We ran r2SCAN+rVV10 on a single Ni adatom at a close-packed step of Au(100) (remark: this method missed its lab check on metal adatoms) and found that its E_ad at the lower side of the step edge (isolated-atom reference, negative = stable) is -3.849 eV. We ran RPBE on Al/Al(111), single adatom at a B-type step with alternating Al and Co edge atoms (remark: the same calculation in r2SCAN+rVV10 missed its lab check on metal adatoms; the adatom is metastable, as it's lower once it enters or rearranges the surface; the adatom is partly embedded, or the surface buckles under it; the clean slab's structure differs between functionals; the added element's arrangement is assumed) and found that its E_ad at the lower side of the step edge (isolated-atom reference, negative = stable) is -3.306 eV.